Calculated properties

We ran ωB97M-V//ωB97X-D3(BJ) on dissociative electron attachment to gas-phase AlCl₂(NC₄H₈) forming NC₄H₈⁻ and AlCl₂ (ligand: pyrrolidino) (remark: not checked against measurements) and found that its thermochemical threshold energy at 0 K is 3.51 eV.

When Hf-doped layered hexagonal GaN with charge-compensating cation vacancies (Hf on 6.25%, vacancies on 2.08% of cation sites), layers held flat (fully relaxed, single Ga₄₄Hf₃N₄₈ SQS) is calculated with HSE06 on r2SCAN+rVV10 geometries (remark: this method missed its lab check), the theoretical band gap (counting any defect levels) is 2.62 eV.

When an O atom (bonded to 2 Ga and 1 Zn; 3.23 Å from the defect) at an O vacancy (charge 0; the missing O was bonded to 1 Ga and 2 Zn; nearest metals Zn at 1.8 Å, Zn at 2.4 Å, Ga at 3.5 Å, Zn at 3.6 Å and Zn at 3.6 Å) in amorphous InGaZnO4 is calculated with DFT-r2SCAN (remark: not checked against measurements; a learned potential made the glass; it may ionize in a larger cell; includes a lasting rearrangement of the glass; with the core hole its sign may differ), the initial-state O 1s binding-energy shift (relative to its element's mean in the defect-free film) is -0.24 eV and the initial-state O 1s binding-energy shift (relative to the same atom without the defect) is -0.61 eV.

We ran DFT-HSE06 on a substitutional Cr impurity at the Si site (Cr_Si) in α-quartz silica (energetically preferred configuration in each charge state) (remark: the supercell may bias an open shell's anisotropy; not checked against measurements) and found that its change in formation energy at a hydrostatic volume change of -1.5% (charge +1, Fermi level at the valence band top) is -2 meV, its change in formation energy at a hydrostatic volume change of +1.5% (charge +1, Fermi level at the valence band top) is 3 meV, its change in formation energy at -2% biaxial strain in the (001) plane (charge +1, Fermi level at the valence band top) is -6 meV, its change in formation energy at +2% biaxial strain in the (001) plane (charge +1, Fermi level at the valence band top) is 22 meV, its change in formation energy at -1% strain under uniaxial stress along [100] in the most favourable orientation (charge +1, Fermi level at the valence band top) is -8 meV and its change in formation energy at +1% strain under uniaxial stress along [100] in the most favourable orientation (charge +1, Fermi level at the valence band top) is 9 meV.